Simulation summary

formula; case; method; remark; result
CH3F* → CH3* + F* on Mo(321); -; harmonic transition-state theory on r²SCAN+rVV10//rev-vdW-DF2; the same calculation in rev-vdW-DF2 missed its lab check on barriers; "log10 k_fwd (s⁻¹) at 200 °C 8.3; log10 k_fwd (s⁻¹) at 300 °C 8.9; log10 k_fwd (s⁻¹) at 400 °C 9.3; log10 of the backward rate constant in site⁻¹ s⁻¹ at 300 °C and unit coverages -18.8; log10 of the reactive sticking coefficient at 300 °C -0.7"
α-quartz SiO2; carbon interstitial (C_i), spin-polarized, total moment 1 μB at charge state +1 and 0 μB at charge state 0; DFT-HSE06; "one charge is never the lowest (negative U); the same atoms are lower as another defect; such values missed their lab check"; "emission FWHM at 0 K for electron capture in charge state +1 0.74 eV; PL band width W(0 K) for hole capture by the 0 state 0.69 eV"
NH2⁻ formation from MoF2(NH2) by gas-phase DEA with loss of neutral MoF2; -; r²SCAN-D4//ωB97X-D3(BJ); not checked against measurements; thermodynamic energy threshold E_thr at 0 K 3.13 eV
baddeleyite-type HfO2; calcium–nitrogen complex (Ca_Hf–N_O), net charge +1, oxygen site of coordination number 3, defect symmetry C1; DFT-r2SCAN; -; "nitrogen–oxygen bond distance in the defect center 1.267 Å; net integrated spin magnetization 2 μB"
exit-channel complex of the gas-phase Al(C2H5)3 + SiH2Cl2 → Al(C2H5)2Cl + SiH2ClCH2CH3 ligand exchange; multiplicity = 1; PW6B95-D3(BJ)//ωB97X-D3(BJ); not checked against measurements; enthalpy relative to the separated reactants at 298 K -140.6 kJ mol⁻¹
the gas-phase dissociative ionization e⁻ + NFCl2 → NFCl + Cl⁺ + 2 e⁻; -; PBE0-D3(BJ)//ωB97X-D3(BJ); not checked against measurements; thermodynamic energy threshold E_thr at 0 K 14.39 eV
bare TiN(100) surface; "reaction Ru(EtCp)2 → C14H17Ru* + H* (by C-H scission, on the surface's metal atoms; Ru(EtCp)2 = bis(ethylcyclopentadienyl)ruthenium) at a full inhibitor layer of 1,3-dimethylimidazol-2-ylidene (bound by IMe → C5H7N2* + ½ H2; 3.4 per nm²), supercell area 1.78 nm², p_gas = 10 Pa"; transition-state theory on optB88-vdW//r²SCAN+rVV10; "not checked against measurements; its electronic state is in doubt; with estimated vibrations"; "Arrhenius activation energy of the surface reaction starting from the adsorbed state at 250 °C 1.94 eV; base-10 logarithm of the unimolecular rate constant from the adsorbed state in s⁻¹ at 250 °C -5.2"
homogeneous gas reaction WOCl4 + SiH2Cl2 → W(SiH2ClO)Cl5 (addition route); -; PW6B95-D3(BJ)//ωB97X-D3(BJ); not checked against measurements; molar reaction enthalpy ΔrH at T = 298 K -8.1 kJ mol⁻¹
anatase TiO2 supercell of 8 formula units with 1 Ti replaced by Sc and 1 Li added interstitially; most stable configuration found, fully relaxed cell, P1 symmetry; r²SCAN+rVV10; "not checked against measurements; functionals give different space groups"; "average distance from Ti to its bonded neighbors 1.949 Å; shortest nearest-neighbour bond length at Ti sites 1.876 Å; Ti effective coordination number 5.9; max. Ti displacement from ideal site 0.06 Å; average distance from Sc to its bonded neighbors 2.065 Å; shortest nearest-neighbour bond length at Sc sites 2.035 Å"
transition state of the gas-phase protolysis WH2Cp2 + HCl → WH2CpCl + CpH; on the S = 0 spin surface; ωB97X-D3(BJ); -; "H-C distance (forming bond) 1.13 Å; Mayer bond order (MBO) of the H–C bond being formed 0.82"
gaseous WO2(OH)2⁻; doublet, anion of: dihydroxodioxotungsten; ωB97X-D3(BJ); -; "ZPVE 0.895 eV; lowest harmonic wavenumber ν̃_min 159 cm-1; maximum harmonic vibrational wavenumber 3916 cm-1"
amorphous SiO2 with one OH group to six Si (modelled as Si36O75H6); one He atom, at one cell's lowest site, centred 3.04 Å from the nearest atom of the undisturbed glass, closest contact He to O 3.05 Å; PBE0-D3(BJ) on r²SCAN+rVV10 geometries; "not checked against measurements; the glass is a bond-switching model"; insertion energy (from the gas phase, negative when bound) -0.05 eV
[Al(C2H3O3)(H2O)4]2+ in water; "octahedral, singlet, ligand bound by 1 alcohol OH and 1 carboxyl O, protonated at coordinated alcohol O; ligand, in any protonation state: glycolate"; ωB97M-V/SMD//B3LYP-D4 with 12 explicit outer waters; -; total outer-water charge (IAO) 0.76 e
amorphous Al2O3 with 7.2 F per nm²; ligand transfer F* + Hacac → acac* + HF, which hands acac to a top Al atom (originally bonded to 2 O and 2 F), 1.11 nm² cell; r²SCAN+rVV10; "one patch of a glass that a learned potential made; the surface is metastable, as it has a lower form"; length of the O–Al bond formed in the reaction, in the product geometry 1.83 Å
amorphous Ga2O3; "O atom (bonded to 4 Ga; 3.40 Å from the defect) at interstitial H (charge +1; as a hydroxyl; nearest metals Ga at 2.3 Å, Ga at 2.6 Å, Ga at 2.7 Å, Ga at 2.8 Å and Ga at 2.9 Å)"; HSE06 on r²SCAN geometries; "such values missed their lab check; a learned potential made the glass; includes a lasting rearrangement of the glass"; oxygen-17 quadrupolar coupling C_Q 2.19 MHz
a-InGaZnO4 (cooling rate 3 K/ps); O atom (bonded to 1 In, 1 Ga and 2 Zn at 1.95 to 2.22 Å), pristine structure from quench run 3; r²SCAN with semicore states; "such values missed their lab check; a learned potential made the glass"; oxygen-17 quadrupolar coupling C_Q 3.34 MHz